compound & symmetry & system & functional & remark & result \\
\hline
O vacancy close to the GaN(0001)/HfO2 interface & - & HfO2/GaN interface #2 (N-polar, (000-1)), 1.9 Å on the amorphous HfO2 side, bonded to 2 Hf & r2SCAN & one site in one model; one charge is only metastable; a nearby site is lower; a lower state of another sort isn't counted; includes a wider rearrangement of the stack; not converged with the cell's size; a lower structure may be missing; the same calculation in HSE06 missed its lab check & +2/-1 CTL relative to the GaN VBM 2.63 eV \\
Ru & P63/mmc & Ti-P pair (Ti on Ru's site and P on Ru's site), 96-site supercell, 3.75 Å apart, on lattice sites 3.79 Å apart, sharing 4 host neighbours & PBEsol on rescaled r²SCAN geometries & the same calculation in r2SCAN missed its lab check on indium's pairs in Cu and Ag; the interaction reaches far, so further shells and periodic images may matter & E_bind (> 0 attractive, < 0 repulsive) -0.030 eV \\
reaction H2* + Cl* → HCl* + H* on Sc/Si-terminated ScSi(010) (axes c < a < b) & - & - & harmonic transition-state theory on RPBE//rev-vdW-DF2 & freeing the products takes more than this barrier; probably too high; no saddle, and the path may rise further; a reactant or product has no intact minimum & log10 of the forward rate constant in s⁻¹ at 200 °C, per site at unit coverages -6.7; log10 of the forward rate constant in s⁻¹ at 300 °C, per site at unit coverages -3.2; log10 of the forward rate constant in s⁻¹ at 400 °C, per site at unit coverages -0.7 \\
a-In-Ga-O (cation ratio In:Ga = 1:1) & - & In atom (bonded to 5 O; 3.45 Å from the defect) at an O vacancy holding one H (charge +1; as H on metal; the missing O was bonded to 1 In and 2 Ga; nearest metals Ga at 1.9 Å, Ga at 1.9 Å, In at 2.4 Å, In at 3.4 Å and Ga at 3.5 Å) & r2SCAN & not checked against measurements; a learned potential made the glass; without the cell's charged background, about 0.2 eV higher per unit of positive charge; with the core hole its sign may differ & In 1s BE shift (initial state only) vs. mean In BE of the defect-free film -0.19 eV; defect-induced initial-state shift in the In 1s binding energy of the same atom 0.03 eV \\
solid Ca(C9H23N3)(C2H12B2N)2 (C9H23N3 has SMILES CN(C)CCN(C)CCN(C)C, C2H12B2N has SMILES [BH3-][N+]([BH3-])(C)C) & - & molecular solid in P21/c, primitive cell of 4 formula units, assumed to pack like the corresponding barium compound & rev-vdW-DF2 & - & Ca-N bond length (avg.) 2.687 Å; Ca-B bond length (avg.) 2.911 Å; shortest intermolecular d(B···H) 2.73 Å; shortest H···H contact between neighboring molecules 2.08 Å; shortest intermolecular d(C···H) 2.91 Å \\
bare Mo(110) & - & band of the rock of NH2 bonded to Mo and N (mixed with the twist of NH2 bonded to Mo and N; bend of NH bonded to two Mo and N; one mode per cell) at the reacting site after the step N2H4 → NHNH2* + H* (N2H4 dissociates at a bond to H), 1.1 nm² cell & PBEsol & such values missed their lab check in r2SCAN+rVV10; the product may have lower forms & harmonic frequency ω 550 cm-1 \\
SnS2 & P-3m1 & 1T, uniaxial stress, tensile along [2-1-10], other stress components fully relaxed & r²SCAN+rVV10 & - & tensile modulus at low strain 123 GPa \\
Zn4SeS3 & P-43m & Al_i defect, atomically ordered alloy & r2SCAN & - & net atomic charge of Al from Bader analysis, defect charge state +3 2.38 e; net atomic charge of Al from Bader analysis, defect charge state -1 1.72 e \\
sapphire (Al2O3) & - & Y_Al-C_O complex, charge -1, spin 1/2, about C1 symmetry, nucleus: O with 3 Al at 1.81 to 1.95 Å and 1 Y at 2.12 Å, 4.2 Å from the atom with the most spin & r²SCAN on HSE06 geometries & in a test radical the isotropic part was over 25% off the all-electron value & ¹⁷O isotropic hyperfine coupling constant -11.0 MHz; uniaxial hyperfine constant b of the oxygen-17 nucleus (A∥ = a + 2b) -3.15 MHz \\
substitutional C on a Si site at the tetragonal MoSi2(110)/bcc Ta(110) coincidence interface & - & 1.06 nm² of interface per solute atom, supercell with 3:7 surface cells, rotation angle 24.7°, in-plane strains in Ta of 1.4% and -3.1% & RPBE & the same calculation in r2SCAN missed its lab check; an idealized interface, with no sites tried inside the Ta; the conductor would break within itself first & Rice-Wang embrittlement energy per solute atom, signed negative for embrittlers and positive for cohesion enhancers, solute ending up on the Ta fracture surface -1.95 eV \\
Zr2Al2O7 with an amorphous structure & - & reaction Zr-O + H2 → Zr-H + H-O of one molecule with one Zr-O bond, reacting Zr–O bond of 2.23 Å, one selected for a low-lying TS, attacked Zr 7-fold coordinated by O, leaving O with 3 Zr neighbours at 87° and 146° to the bond, molecule not yet present & r²SCAN+rVV10 & a learned potential made the glass & partial charge of the attacked zirconium from Bader analysis 2.64 e; partial charge (Bader) on the leaving O -1.28 e \\
aqueous cleavage of the Si-As bond of SiH2(OH)-AsH2 (a cluster model of arsenic-doped silicon) by HF2⁻ with NH4⁺ & - & 1 M pre-complexed etchant, +3 explicit H2O, associative route & PBE0-D3(BJ)/SMD//B3LYP-D4 & this method missed its lab check & ΔG of the reactant complex vs. separated reactants (25 °C) 16.2 kJ/mol; Gibbs free energy of the first transition state (Si-F bond formation and H transfer) relative to the separated reactants at 25 °C 50.2 kJ/mol; free energy of the adduct intermediate relative to the isolated reactants at 25 °C 37.8 kJ/mol; Gibbs free energy of the product complex relative to the separated reactants at 25 °C -57.0 kJ/mol \\
a-In-Zn-O (cation ratio In:Zn = 2:1) & - & O atom (bonded to 2 In and 2 Zn; 3.26 Å from the defect) at an O vacancy (charge +2; the missing O was bonded to 1 In and 3 Zn; nearest metals Zn at 1.9 Å, Zn at 2.3 Å, Zn at 2.4 Å, In at 2.5 Å and In at 3.3 Å) & r2SCAN & not checked against measurements; a learned potential made the glass; without the cell's charged background, about 0.2 eV higher per unit of positive charge; with the core hole its sign may differ & O 1s BE shift (initial state only) vs. mean O BE of the defect-free film 0.10 eV; defect-induced initial-state shift in the O 1s binding energy of the same atom -0.06 eV \\
bare zinc-blende ZnS(110) & - & etch step *ZnBr + HBr(g) → *ZnBr-Br + H (on 1 S), where Br is shared with Zn (HBr splitting its H-Br bond; once the site has reacted with 1 HBr), 1.22 nm² cell & ωB97M-V//r²SCAN+rVV10 & not checked against measurements; a higher saddle may lie on the way; the saddle covers only a later part of the step & ΔE‡ relative to the initial state 0.41 eV; E_TS relative to the separated reactants -0.49 eV \\
the gas-phase abstraction Rh(EtCp)(CO)2 + CH3 → Rh(cyclo[C(CHCH3)CHCHCHCH])(CO)2 + CH4 & - & - & ωB97M-V//ωB97X-D3(BJ) & this method missed its lab check on activation energies & enthalpy of activation at 298 K (doublet pathway, from separated reactants) 37.2 kJ/mol \\
α-cristobalite SiO2(101) surface with 4.9 single silanol groups per nm² & - & gain peak (mostly the antisymmetric C-H stretch of CH3 bonded to N) in the infrared difference spectrum (after less before, reacting groups only, field normal to the surface, 20 cm-1 line width) of the step O-H* + Mo(NMe2)4 → O-Mo(NMe2)3* + HNMe2, in-plane cell area of 1.6 nm² & r²SCAN+rVV10 & such values missed their lab check in r2SCAN+rVV10; the product may have lower forms & harmonic frequency ω 3102 cm-1 \\
N on Si's site with added H near the interface of SiO2 on Si(001) (model 2) & - & 0.8 Å into the amorphous SiO2 from interface 1 & HSE06 & one site in one model; includes a wider rearrangement of the stack; its depth differs with its charge; not checked against measurements & E_b(H) at constant q = 0 (vs. free H atom, E_b > 0 means bound) 5.07 eV; BE relative to gas-phase atomic H (E_C − E_F = 0 in Si, positive = favorable binding) 4.04 eV \\
GaSb & F-43m & under (001)[110] shear, all other stress components relaxed & r2SCAN & on a k-mesh that may miss the band edges & theoretical E_gap (shear strain = 17.5%) 0.00 eV; theoretical E_gap (shear strain = 21%) 0.00 eV; theoretical E_gap (shear strain = 24.5%) 0.00 eV; theoretical E_gap (shear strain = 28%) 0.00 eV; theoretical E_gap (shear strain = 31.5%) 0.00 eV; theoretical E_gap (shear strain = 35%) 0.00 eV \\
cation-codoped polar orthorhombic HfO2 containing Y (6.25% of cation sites) and Ta (6.25% of cation sites) & - & (001) thin film, in-plane biaxial strain -2%, one Hf28Y2Ta2O64 quasirandom supercell, homogeneous ferroelectric switching with the path passing through the tetragonal polymorph & LDA & not checked against measurements & energy barrier for polarization reversal 63.7 meV per formula unit; ΔE between final and initial polarization states, E_final − E_initial, with dopants kept on their original sites -3.8 meV per formula unit; spontaneous polarisation along c, taken as half the switched charge 61.4 μC cm⁻² \\
gaseous methylhydrazine (MeNHNH2) & - & C atom (bonded to 3 H and N), single molecule in vacuum & all-electron r²SCAN ΔSCF on r²SCAN+rVV10 geometries & - & C 1s CLS relative to C coordinated to 4 H in an isolated CH4 molecule 0.73 eV \\
reaction Ni(CH2CHCH2)(Cp)* → Ni(CH2CHCH2)* + (Cp)* on Al/Ni-terminated NiAl(110) precovered with 4.3 C2H5 per nm² & - & in-plane cell area 0.94 nm² & harmonic transition-state theory on optB88-vdW//rev-vdW-DF2 & the same calculation in rev-vdW-DF2 missed its lab check on clean surfaces' barriers; the layer rearranges into a higher form than its reference, and a lower one may exist; a lower path, on which other bonds change too, may exist; a lower path may have been missed; only an estimate, as no saddle converged; may be too fast, as any rise to the separated fragments isn't counted & log10 of the forward rate constant in s⁻¹ at 200 °C -14.6; log10 of the forward rate constant in s⁻¹ at 300 °C -9.9; log10 of the forward rate constant in s⁻¹ at 400 °C -6.7; log10 of the probability of reaction per impinging gas molecule at 300 °C, provided the layer does not block it -23.2 \\
Si-doped orthorhombic Pbcn Hf0.75Zr0.25O2 with 3.12% of cation sites doped & - & cell and ions relaxed to zero stress, single Hf23Zr8SiO64 SQS cell & PBEsol & not checked against measurements & energy difference from the polar Pca2_1 phase, E − E(Pca2_1) 53.4 meV per formula unit \\
pristine Ti(0001) & - & ordered monolayer of the phosphonic acid C4H11O3P (R-PO(OH)2 → RPO3H* + ½ H2, R = butyl) & rev-vdW-DF2 & not checked against measurements; r2SCAN+rVV10's magnetism here may be an artefact; a small difference, which magnifies errors; at one density or more, without spin, though the layer may be magnetic & differential reaction energy per molecule from 3.85 to 4.49 molecules/nm² (negative = favorable) -4.4 eV \\
vacancy-compensated Ba-doped Pca2₁ Hf0.5Zr0.5O2, Ba on 3.12% of cation sites and vacancies on 1.56% of O sites & - & Zr16Hf15BaO63 SQS (one configuration), (111) film strained biaxially by +1%, collective polarization reversal with role reversal of polar and spacer layers & LDA & not checked against measurements & ΔE between final and initial polarization states, E_final − E_initial, with dopants kept on their original sites 24.1 meV per formula unit; spontaneous polarisation along c, taken as half the switched charge 50.4 μC cm⁻² \\
CH3 adsorbate on Rh(111) with a preadsorbed Me-amd density of 2.5 nm⁻² & - & 1.57 nm² cell, Me-amd: N,N'-dimethylacetamidinate & rev-vdW-DF2 & this method missed its lab check on clean surfaces & E_ad (negative = bound) -2.07 eV \\
alpha-quartz GeO2 & P3121 & Al on Ge's site next to interstitial H, charge 0, atom: O with 1 Ge at 1.71 Å and 1 Al at 1.73 Å, 1.7 Å from the defect & PBEsol ΔSCF on r²SCAN geometries & such values missed their lab check & O 1s core-level binding energy shift from the defect-free crystal -0.82 eV \\
atomic H adsorbed on Si-terminated PtSi(011) (axes b < a < c) precovered with 15.8 Si per nm² & - & 1.58 nm² cell & RPBE//rev-vdW-DF2 & the same calculation in rev-vdW-DF2 missed its lab check on clean surfaces; the surface itself rearranges; the layer rearranges into a lower form than its reference; an adsorbed state may be short-lived; the search may have missed a lower arrangement of the layer & ΔE_form, H2(g) reference -0.47 eV; weakening of adsorption relative to the clean surface (positive if weaker) 0.12 eV \\
NiSi2 & - & (597) face, fluorite-type, no reconstruction, stepped surface with (111) terraces ending in a full Si-Ni-Si layer, edge termination ranked third in stability by PBEsol at the midpoint of the chemical potential range, minimum coordination number 4 (on Ni), Si-deficient by 1 atom per period with respect to the crystal and its terraces & RPBE on rescaled PBEsol geometries & not checked against measurements & work function 4.46 eV \\
the reactant complex of the gas-phase silylation Cu(dmap)2 + SiH2Cl2 → Cu(SiHCl2)(dmap) + Hdmap & - & doublet; Hdmap: 1-dimethylamino-2-propanol, dmap: 1-dimethylamino-2-propoxide & PW6B95-D3(BJ)//ωB97X-D3(BJ) & not checked against measurements & enthalpy relative to the separated reactants at 298 K -61.1 kJ/mol \\
monoclinic HfO2 & P21/c & N on O's site next to Sc on Hf's site, charge -1, spin 1/2, on the O site with 4 Hf at a mean 2.20 Å, about C1 symmetry & r²SCAN on HSE06 geometries & this charge is never the stable one & spin population summed over all Hf atoms -0.01 electrons; spin population summed over all N atoms 0.78 electrons; spin population summed over all O atoms 0.21 electrons; spin population summed over all Sc atoms 0.03 electrons \\
Ni2Si & Pnma & interstitial He, most stable site, He next to 2 Ni, host Ni displaced off the lattice sites, He taken from He gas & r²SCAN+rVV10 on rescaled r²SCAN geometries & not checked against measurements & energy of solution ΔE_sol (ZPE not included) 4.83 eV; zero-point-corrected dissolution energy (zero-point term from r²SCAN) 4.95 eV \\
Ir(cyclo[CH2CHCHCHCHCH])(MeCp) adsorbed on Ir(100) & - & - & rev-vdW-DF2 & this method missed its lab check; a bond is so stretched that an adsorbate may be little more than its pieces; an adsorbate's ring lies on the surface, and has nearly left its metal & energy of formation from Ir(s), CH4(g) and H2(g) 8.37 eV \\